Computed values

r2SCAN predicts that LiBaBr3 in Ama2 has a highest longitudinal piezoelectric stress constant of 0.54 C m⁻², a d_33,max of 25.2 pC/N, a g_33,max of 282.1 mV m/N, a largest shear piezoelectric strain constant of 26.1 pC/N, a hydrostatic piezoelectric coefficient d_h of 22.4 pC/N and a highest piezoelectric coupling k² for thickness-longitudinal vibration of 13.4 %. PBEsol predicts that Rb3Nb3O6(BO3)2 in P31m has a highest longitudinal piezoelectric stress constant of 4.17 C m⁻², a d_33,max of 42.1 pC/N, a g_33,max of 122.3 mV m/N, a largest shear piezoelectric strain constant of 38.2 pC/N, a hydrostatic piezoelectric coefficient d_h of 27.4 pC/N and a highest piezoelectric coupling k² for thickness-longitudinal vibration of 46.2 %. r²SCAN+rVV10 predicts that LuIn6P7S28 in I-4 has a highest longitudinal piezoelectric stress constant of 0.33 C m⁻², a d_33,max of 16.6 pC/N, a g_33,max of 186.8 mV m/N, a largest shear piezoelectric strain constant of 56.9 pC/N, a hydrostatic piezoelectric coefficient d_h of 0.0 pC/N and a maximum effective transverse piezoelectric coefficient e31,f of 0.53 C m⁻². PBEsol gives sodium sulfocyanate in Pca2_1 a highest longitudinal piezoelectric stress constant of 0.11 C m⁻², a d_33,max of 5.1 pC/N, a g_33,max of 103.3 mV m/N, a largest shear piezoelectric strain constant of 13.2 pC/N, a hydrostatic piezoelectric coefficient d_h of 2.3 pC/N and a highest piezoelectric coupling k² for thickness-longitudinal vibration of 0.8 %. PBEsol predicts that rubidium chloride in F-43m has a highest longitudinal piezoelectric stress constant of 0.21 C m⁻², a hydrostatic piezoelectric coefficient d_h of 0.0 pC/N, a highest piezoelectric coupling k² for thickness-longitudinal vibration of 9.2 %, a maximum effective transverse piezoelectric coefficient e31,f of 0.24 C m⁻² and a maximum energy harvesting figure of merit e31,f²/ε of 1.7 GPa. r2SCAN gives Ca13Mg8Te7O42 in R3 a highest longitudinal piezoelectric stress constant of 4.25 C m⁻², a d_33,max of 30.6 pC/N, a g_33,max of 66.6 mV m/N, a largest shear piezoelectric strain constant of 27.9 pC/N, a hydrostatic piezoelectric coefficient d_h of 18.9 pC/N and a highest piezoelectric coupling k² for thickness-longitudinal vibration of 24.8 %. r²SCAN+rVV10 predicts that KLi6I7 in Cmc21 has a highest longitudinal piezoelectric stress constant of 0.27 C m⁻², a d_33,max of 23.7 pC/N, a g_33,max of 440.0 mV m/N, a largest shear piezoelectric strain constant of 31.2 pC/N, a hydrostatic piezoelectric coefficient d_h of 1.3 pC/N and a highest piezoelectric coupling k² for thickness-longitudinal vibration of 6.9 %. r2SCAN predicts that KTa3O5F6 in P-6 has a highest longitudinal piezoelectric stress constant of 2.15 C m⁻², a d_33,max of 102.5 pC/N, a g_33,max of 153.2 mV m/N, a largest shear piezoelectric strain constant of 205.1 pC/N, a hydrostatic piezoelectric coefficient d_h of 0.0 pC/N and a highest piezoelectric coupling k² for thickness-longitudinal vibration of 10.3 %. r2SCAN predicts that Cs5Pb3F11 in Ima2 has a highest longitudinal piezoelectric stress constant of 0.48 C m⁻², a highest piezoelectric coupling k² for thickness-longitudinal vibration of 5.3 % and a maximum effective transverse piezoelectric coefficient e31,f of 0.56 C m⁻². r2SCAN gives BiMoSbO6 in Pca21 a highest longitudinal piezoelectric stress constant of 3.77 C m⁻², a d_33,max of 68.7 pC/N, a g_33,max of 146.3 mV m/N, a largest shear piezoelectric strain constant of 108.2 pC/N, a hydrostatic piezoelectric coefficient d_h of 65.3 pC/N and a highest piezoelectric coupling k² for thickness-longitudinal vibration of 51.3 %. r²SCAN+rVV10 predicts that KSbP2S6 in P2_12_12_1 has a highest longitudinal piezoelectric stress constant of 0.22 C m⁻², a d_33,max of 14.8 pC/N, a g_33,max of 84.6 mV m/N, a largest shear piezoelectric strain constant of 72.9 pC/N, a hydrostatic piezoelectric coefficient d_h of 0.0 pC/N and a highest piezoelectric coupling k² for thickness-longitudinal vibration of 0.7 %. r2SCAN predicts that K3AgCl4 in R3m has a highest longitudinal piezoelectric stress constant of 0.25 C m⁻², a d_33,max of 8.7 pC/N, a g_33,max of 196.3 mV m/N, a largest shear piezoelectric strain constant of 14.5 pC/N, a hydrostatic piezoelectric coefficient d_h of 13.8 pC/N and a highest piezoelectric coupling k² for thickness-longitudinal vibration of 4.1 %.